Computed values

low-density a-InGaZnO4 (ρ = 5.24 g/cm³), O atom (bonded to 1 In, 1 Ga and 2 Zn; 3.99 Å from the defect) at interstitial H (charge -1; as a hydroxyl; nearest metals Ga at 2.4 Å, Zn at 2.5 Å, Ga at 3.1 Å, Ga at 3.6 Å and Zn at 3.6 Å) by DFT (r2SCAN) (remark: such values missed their lab check; a learned potential made the glass; it may ionize in a larger cell; metals trap two of the electrons, and in HSE06 such forms are almost never as stable as charge +1; includes a lasting rearrangement of the glass) -> ¹⁷O quadrupole coupling constant (C_Q) -1.95 MHz, electric field gradient asymmetry parameter 0.53